Computed values

At the PBE0-D3(BJ) level, the gas-phase reaction Al(C2H5)2F → AlH(C2H5)F + C2H4 shows a transition-state imaginary frequency, given as a positive number of 652 cm^-1, a C-H bond length in the transition state (breaking bond) of 1.74 Å, an Al-C bond length in the transition state (breaking bond) of 2.12 Å and an Al–H distance in the transition state, forming bond of 1.668 Å.

According to PBE0-D3(BJ), the gas-phase reaction AsH2(NiPr2) → AsH3 + iPrN=CMe2 has an absolute value of the TS imaginary frequency of 854 cm^-1, a breaking C-H bond length in the transition state of 1.281 Å, a breaking As-N bond length in the transition state of 2.512 Å and a d(As-H) of the forming bond in the transition state of 1.845 Å.

At the PBE0-D3(BJ) level, the gas-phase reaction ZnH(iPr) → ZnH2 + propene shows an absolute value of the TS imaginary frequency of 889 cm^-1, a breaking C-H bond length in the transition state of 1.648 Å, a breaking Zn-C bond length in the transition state of 2.088 Å and a d(Zn-H) of the forming bond in the transition state of 1.665 Å.

According to PBE0-D3(BJ), the gas-phase reaction NiF2 + H2 → NiHF + HF has an absolute value of the TS imaginary frequency of 737 cm^-1, a length of the cleaving H-H bond at the saddle point of 1.124 Å, a breaking Ni-F bond length in the transition state of 1.980 Å, a d(F-H) of the forming bond in the transition state of 1.107 Å and a d(Ni-H) of the forming bond in the transition state of 1.641 Å.

According to PBE0-D3(BJ), the gas-phase reaction SnBr4 + NH3 → SnBr3(NH2) + HBr has an absolute value of the TS imaginary frequency of 267 cm^-1, a breaking N-H bond length in the transition state of 1.357 Å, a breaking Sn-Br bond length in the transition state of 3.940 Å, a d(Br-H) of the forming bond in the transition state of 1.628 Å and a d(Sn-N) of the forming bond in the transition state of 2.065 Å.

At the PBE0-D3(BJ) level, the gas-phase reaction SbH2(OSiMe3) → SbH + SiMe3(OH) shows an absolute value of the TS imaginary frequency of 1561 cm^-1, a breaking Sb-H bond length in the transition state of 1.817 Å, a breaking Sb-O bond length in the transition state of 2.163 Å and a d(O-H) of the forming bond in the transition state of 1.336 Å.

At the ωB97M-V level, the gas-phase reaction AlH2(hfac) → Al(hfac) + H2 (hfac: hexafluoroacetylacetonate) (remark: the program warned about an electronic state) shows a transition-state imaginary frequency, given as a positive number of 1431 cm^-1, a shortest Al-H distance in the transition state (breaking bond) of 1.564 Å, a longest Al-H distance in the transition state (breaking bond) of 1.850 Å and a H···H distance in the TS, forming bond of 1.297 Å.

At the PBE0-D3(BJ) level, the gas-phase reaction Hf(NMe2)3(O2CH) → HfH(NMe2)3 + CO2 shows an absolute value of the TS imaginary frequency of 205 cm^-1, a breaking C-H bond length in the transition state of 1.955 Å, a breaking Hf-O bond length in the transition state of 2.550 Å and a d(Hf-H) of the forming bond in the transition state of 1.923 Å.

According to PBE0-D3(BJ), the gas-phase reaction AsBr3 + H2O → AsBr2(OH) + HBr has an absolute value of the TS imaginary frequency of 436 cm^-1, a breaking O-H bond length in the transition state of 1.171 Å, a breaking As-Br bond length in the transition state of 3.014 Å, a d(Br-H) of the forming bond in the transition state of 1.727 Å and a d(As-O) of the forming bond in the transition state of 1.908 Å.

According to PBE0-D3(BJ), the gas-phase reaction Ge2H6 + H2O → GeH2(GeH3)(OH) + H2 has an absolute value of the TS imaginary frequency of 1388 cm^-1, a breaking O-H bond length in the transition state of 1.166 Å, a breaking Ge-H bond length in the transition state of 1.913 Å, a length of the incipient H-H bond at the saddle point of 1.073 Å and a d(Ge-O) of the forming bond in the transition state of 2.051 Å.

According to PBE0-D3(BJ), the gas-phase reaction MoOF4 + H2 → Mo(O)HF3 + HF has an absolute value of the TS imaginary frequency of 891 cm^-1, a length of the cleaving H-H bond at the saddle point of 1.020 Å, a breaking Mo-F bond length in the transition state of 2.151 Å, a d(F-H) of the forming bond in the transition state of 1.140 Å and a d(Mo-H) of the forming bond in the transition state of 1.932 Å.

At the PBE0-D3(BJ) level, the gas-phase reaction WCp2H2 + HF → WCpH2F + CpH shows an absolute value of the TS imaginary frequency of 769 cm^-1, a breaking F-H bond length in the transition state of 1.367 Å, a breaking W-C bond length in the transition state of 2.381 Å, a d(C-H) of the forming bond in the transition state of 1.236 Å and a d(W-F) of the forming bond in the transition state of 2.584 Å.